## Hf<sub>3</sub>Ni<sub>2</sub>Zn (space group P4/mmm)
r²SCAN results
unscreened plasma energy of the conduction electrons: 4.12 eV
minimum unscreened plasma energy over polarizations: 3.89 eV
lowest plasmon frequency: 15.59 eV
Q<sub>LSP</sub> (−ε′/ε″) at 633 nm: 0.16
solar absorptance α<sub>s</sub> (opaque): 43 %
luminous transmittance of a 10 nm thick film: 31 %

## V<sub>4</sub>WFe (space group P4/mmm)
r²SCAN results
crystallographic density D<sub>x</sub>: 9.14 g/cc

## Zr<sub>3</sub>Pd<sub>4</sub>Ge<sub>2</sub>Si<sub>2</sub> (space group Immm)
r²SCAN results
formation energy: -0.89 eV per atom

## PtGe<sub>2</sub> (platinum digermanide) (space group Pnnm)
r²SCAN results
real part of the dielectric function at 633 nm: 11
imaginary part of the relative permittivity at 633 nm: 12